Computed values

Mo(CH2CHCH2)Cp(CO)2 adsorbed on Mo(110) precovered with 2.9 CH2CHCH2 per nm², 1.75 nm² cell
functional: rev-vdW-DF2
remark: the layer rearranges into a higher form than its reference, and a lower one may exist; an adsorbed state may be short-lived; the search may have missed a lower arrangement of the layer
shortest Mo(adsorbate)–Mo(surface) bond length: 2.70 Å
shortest adsorbate-to-substrate C–Mo bond distance: 2.08 Å
shortest adsorbate-to-substrate O–Mo bond distance: 2.17 Å
d_max(Mo-C) within the adsorbate: 2.47 Å
maximum C-C bond length within the adsorbate: 1.53 Å
d_max(C-O) within the adsorbate: 1.37 Å

Mo(HN(CH3)2)(N(CH3)2)(NH2) adsorbed on Mo/N-terminated β-Mo2N(001)
functional: rev-vdW-DF2
shortest Mo(adsorbate)–Mo(surface) bond length: 2.27 Å
shortest adsorbate-to-substrate N–Mo bond distance: 2.16 Å
d_max(Mo-N) within the adsorbate: 2.30 Å
d_max(C-N) within the adsorbate: 1.48 Å